First-principles data

Ag2ZnSiO4 (space group C2/m) by r2SCAN meta-GGA => mean Ag-site bond distance (CN = 2) 2.107 Å